First-principles data

When the reaction Si-O + HF → Si-F + H-O of one molecule with one Si-O bond in OSG (SiCOH) with two methyl groups per three Si atoms (modeled as Si27C18O45H54) (at one 1.61 Å bond picked as typical, with the attacked Si bonded to 4 O, and the leaving O to 2 Si at an angle of 145° to the bond) is calculated with PBE0-D3(BJ) on r2SCAN+rVV10 geometries (remark: not checked against measurements; the glass is a bond-switching model), the energy of the molecule beside the bond before it reacts (relative to the free gas and the empty glass) is -0.42 eV.